Computed values

α-cristobalite SiO₂(101) with a single-silanol density of 4.9 nm⁻², band of the bend of OH bonded to Si (mixed with the Si-O stretch of OH bonded to Si; motion of the slab's own bonds; the 2nd highest in wavenumber of 3 such; one mode per cell) at the reacting site after the step Hf-O-H* + ZnEt2 → Hf-O-ZnEt* + C2H6 (earlier: HfCl4 binds at O-H and loses Cl as HCl, then H2O replaces the grafted group's Cl with OH, releasing HCl (three times)), simulation cell of 1.6 nm²
functional: r2SCAN+rVV10
remark: such values missed their lab check in r2SCAN+rVV10; the product may have lower forms
harmonic wavenumber: 1000 cm-1